Simulation summary

Within DFT (LDA), Mg4Pt2InAl in P-6m2 is found to have a N(E) within ~0.4 eV of EF of 0.297 states/eV per atom.
Neutral Ga on the Al site (Ga_{Al}) (site 1 of 3) in tetragonal Sr2ZnGa3Al4 in #115 (40-atom cell) was studied in DFT-r2SCAN, where its N(E) within ~0.4 eV of EF equals 0.227 states/eV per atom.
cubic Y4O in #221 was studied in DFT-HSE06, where its N(E) within ~0.4 eV of EF equals 1.039 states/eV per atom.
Within M11-L, Cd substituting for Si in C54 TiSi2 in Fddd (25% Cd) is found to have a N(E) within ~0.4 eV of EF of 0.742 states/eV per atom.
A neutral missing Ru atom (V_{Ru}) in cubic Nb2MoRu in #225 (32-atom cell) was studied in DFT (LDA), where its N(E) within ~0.4 eV of EF equals 0.534 states/eV per atom.
Within DFT-r2SCAN, Rh on the Fe site (Rh_{Fe}) (next to 8 Fe) in cubic Fe3Si in #225 (1 in 24) is found to have a N(E) within ~0.4 eV of EF of 0.780 states/eV per atom, a near-EF spin polarization of -49.02 %, a net spin magnetization integrated over the cell of 52.69 Bohr magnetons and a largest atomic spin magnetic moment of 2.673 Bohr magnetons.
Within DFT-PBEsol, a neutral Au-on-Y antisite (next to 4 Al and 3 Au) in Y4Au3Al in Pmm2 (32-atom cell) is found to have a N(E) within ~0.4 eV of EF of 0.778 states/eV per atom.
Mo on the Hf site (Mo_{Hf}) (site 4 of 4) in rhombohedral Hf4Ti3CN6 in #160 (8.33% Mo) was studied in DFT-HSE06, where its N(E) within ~0.4 eV of EF equals 0.257 states/eV per atom.
Within vdW-DF-C09, a neutral missing Nb atom (V_{Nb}) (site 3 of 3) in hexagonal Nb2SSe3 in #187 (36-atom cell) (remark: doubtful: the cells may differ in a second way, such as a distortion that only some of them made, so their differences needn't come from the stated change) is found to have a N(E) within ~0.4 eV of EF of 0.740 states/eV per atom.
cubic Hf2Pd in #227 was studied in DFT-PBEsol, where its N(E) within ~0.4 eV of EF equals 1.104 states/eV per atom.
ZrV4Mo in F-43m was studied in HISS, where its N(E) within ~0.4 eV of EF equals 0.880 states/eV per atom.
orthorhombic AgAuCu4I4Br4 in #44 was studied in optB86b-vdW, where its N(E) within ~0.4 eV of EF equals 0.798 states/eV per atom.
Within DFT-PBEsol, Nb on the Fe site (Nb_{Fe}) (next to 4 Al and 4 Fe) in D03-ordered Fe3Al (1 in 24) is found to have a N(E) within ~0.4 eV of EF of 0.999 states/eV per atom, a near-EF spin polarization of -18.98 %, a net spin magnetization integrated over the cell of 42.23 Bohr magnetons and a largest atomic spin magnetic moment of 2.349 Bohr magnetons.
Cl on the Se site (Cl_{Se}) (site 5 of 7) in trigonal Hf3ZrSe7Te in #156 (1 in 21) was studied in HSE06+D3(BJ), where its N(E) within ~0.4 eV of EF equals 0.204 states/eV per atom.
Within r2SCAN+D3(BJ), a neutral Zr vacancy in HfZrSe2Te2 in P-3m1 (48-atom cell) (remark: doubtful: the cell, or its vacuum, may be too small for this result) is found to have a N(E) within ~0.4 eV of EF of 0.162 states/eV per atom.
Within r2SCAN+rVV10, monoclinic Ti3NiAg2Al15 in #8 is found to have a N(E) within ~0.4 eV of EF of 0.451 states/eV per atom and an enthalpy of mixing ΔH_mix from the R3m end members TiNiAl5 and TiAgAl5 of 12.74 meV/atom.